Calculations on an O atom (in C6H15O6Si; bonded to C and O) of the adsorbed product of the step O-Si(OEt)3* + O3 → O-Si(OEt)2(OCHMe-OOOH)* (earlier: Si(OEt)4 binds at O-H and loses OEt as EtOH) on (101) surface of α-cristobalite SiO2 with a single-silanol density of 4.9 nm⁻² (coverage 0.61 × 10¹⁴ cm⁻²) with r2SCAN on r2SCAN+rVV10 geometries (remark: the product may have lower forms) yield a ground-state partial charge on O from Bader analysis of -0.60 e, a Bader charge of O with the core hole (hole charge included) of -0.34 e and a Bader electrons gained by the adsorbate upon core-hole creation (overestimates the charge transfer) of 0.07.